Calculated properties

Q: What does r2SCAN+rVV10 give for HF/a-HfO2 (coverage 2.5 nm⁻², clean starting surface) (in-plane supercell area: 1.20 nm2) (remark: a rebuilt layer, which a real surface needn't reach; from a provisional projection; one patch of a glass that a learned potential made)?
A: The ⟨ICOHP⟩ of intact Hf–O back bonds, before modification, surface Hf sites taking up 1 added F is -5.56 eV and the ⟨ICOHP⟩ of intact Hf–O backbonds, after modification, surface Hf with 1 added F is -4.59 eV.

Q: What does r2SCAN+rVV10 give for HCl/a-Al2O3 (coverage 9.9 nm⁻², clean starting surface) (in-plane supercell area: 1.11 nm2) (remark: a rebuilt layer, which a real surface needn't reach; from a provisional projection; one patch of a glass that a learned potential made)?
A: The avg. ICOHP(Al–O) before modification (intact back bonds, lifted surface Al bound to 3 added Cl) is -4.88 eV and the ⟨ICOHP⟩ of intact Al–O back bonds after modification (lifted surface Al carrying 3 added Cl) is -4.87 eV.

Task: estimate the r2SCAN+rVV10 result for amorphous SiO2 with F (rearranged, 1.4 HF adsorbed per nm²) (in-plane supercell area: 1.45 nm2) (remark: a rebuilt layer, which a real surface needn't reach; from a provisional projection; one patch of a glass that a learned potential made).
Answer: ⟨ICOHP⟩ of intact Si–O back bonds, before modification, surface Si sites taking up 1 added F -9.04 eV and ⟨ICOHP⟩ of intact Si–O backbonds, after modification, surface Si with 1 added F -9.20 eV

Q: What does r2SCAN+rVV10 give for initially bare amorphous InGaZnO4, after adsorbing 1.7 HCl per nm² (1.16 nm² cell) (remark: a rebuilt layer, which a real surface needn't reach; from a provisional projection; one patch of a glass that a learned potential made)?
A: The ⟨ICOHP⟩ of intact Zn–O back bonds, before modification, surface Zn sites taking up 1 added Cl is -2.17 eV and the ⟨ICOHP⟩ of intact Zn–O backbonds, after modification, surface Zn with 1 added Cl is -1.78 eV.

Q: What does r2SCAN+rVV10 give for hydroxylated β-Ga2O3(010), with 5.8 terminal OH and 5.8 bridging OH per nm², after replacing 8.7 OH per nm² by Br (1.37 nm² cell) (remark: a rebuilt layer, which a real surface needn't reach; from a provisional projection)?
A: The ⟨ICOHP⟩ of intact Ga–O back bonds, before modification, surface Ga sites taking up 1 added Br is -5.62 eV and the ⟨ICOHP⟩ of intact Ga–O backbonds, after modification, surface Ga with 1 added Br is -5.31 eV.

Q: What does r2SCAN+rVV10 give for wurtzite-phase ZnO(0001), hydroxylated at 5.6 bridging OH per nm², with a subsequently adsorbed load of 0.9 HCl per nm² (in-plane supercell area: 1.08 nm2) (remark: a rebuilt layer, which a real surface needn't reach; from a provisional projection; the polar slab has an unscreened field)?
A: The ⟨ICOHP⟩ of intact Zn–O back bonds, before modification, surface Zn sites taking up 1 added Cl is -1.90 eV and the ⟨ICOHP⟩ of intact Zn–O backbonds, after modification, surface Zn with 1 added Cl is -1.86 eV.

Task: estimate the r2SCAN+rVV10 result for hydroxylated cubic bixbyite In2O3(111) (initial bridging OH density 3.4 nm⁻²) at an adsorbed HF coverage of 4.5 nm⁻² (in-plane supercell area: 1.78 nm2) (remark: a rebuilt layer, which a real surface needn't reach; from a provisional projection).
Answer: ⟨ICOHP⟩ of intact In–O back bonds, before modification, surface In sites taking up 1 added F -3.65 eV and ⟨ICOHP⟩ of intact In–O backbonds, after modification, surface In with 1 added F -3.51 eV

Task: estimate the r2SCAN+rVV10 result for initially bare rutile TiO2(110), after replacing 2.6 O per nm² by 2 F each (1.15 nm² cell) (remark: from a provisional projection; sensitive to the slab's thickness).
Answer: ⟨ICOHP⟩ of intact Ti–O back bonds, before modification, surface Ti sites taking up 1 added F -4.18 eV and ⟨ICOHP⟩ of intact Ti–O backbonds, after modification, surface Ti with 1 added F -4.04 eV